Q: What does LAK give for PdNiAgIn2 [P3m1]?
A: The formation energy is -0.2 eV/atom.

Task: estimate the HSE06 hybrid DFT result for monoclinic indium telluride In2Te [#12].
Answer: volume 32 Å³/atom

In the lab, SiC (6H, P63mc) at ambient pressure shows a band gap of 3.0 eV (indirect).
Q: What does optB88-vdW give for moissanite-6H (SiC) (pressurized to 2.5 GPa)?
A: The calculated band gap is 2.2 eV.

Task: estimate the DFT (PBEsol) result for tetragonal Y-Zr-Pt compound YZr2Pt3 [#123].
Answer: density of states within about 0.4 eV of the Fermi level 0.855 states/eV per atom and highest zone-centre vibration of the computed cell 200.8 cm⁻¹

Q: What does HSE12s give for tetragonal vanadium nickel silicide VNi2Si2 [#139] (cell parameters taken from TaNi2Si2)?
A: The magnetic moment is 0.3 μB/atom.

Q: What does r2SCAN meta-GGA give for tetragonal Ta8Si3C [#89]?
A: The density is 14.00 g/cm³, the mean distance to the nearest neighbour is 2.505 Å, the lattice constant a is 6.023 Å, the lattice constant c is 5.047 Å and the mean distance from the C site to its 10 nearest neighbours is 2.504 Å.

Task: estimate the HSE06 hybrid DFT result for rhombohedral strontium bismuth scandium oxide SrBi2Sc2O7 [#155].
Answer: calculated band gap 4.7 eV

Task: estimate the MS-B86bl result for Ti3GeO8 [P-4m2].
Answer: calculated band gap 2.4 eV

Task: estimate the HSE06 hybrid DFT result for cubic Au-Rh compound Au3Rh [#221].
Answer: mean Fermi velocity 5.300 10⁵ m/s

Q: What does SevenNet-l3i5 (machine-learned potential) give for monoclinic Ti-W compound Ti3W5 [#5]?
A: The shear modulus (Hill average) is 50.74 GPa, the Young's modulus (Hill average) is 140.5 GPa, the Poisson's ratio (Hill average) is 0.384, the longitudinal speed of sound in a polycrystal is 4.431 km/s, the transverse speed of sound in a polycrystal is 1.920 km/s and the elastic Debye temperature is 256.1 K.

Task: estimate the r2SCAN meta-GGA result for hexagonal Ni3In (under uniaxial strain of -0.8% in the [1-100] direction) (remark: without LO-TO splitting).
Answer: highest zone-center phonon 266 cm-1

Task: estimate the HSE06 hybrid DFT result for cubic lithium titanium rhodium silicide LiTiRhSi [#216].
Answer: calculated band gap 1.8 eV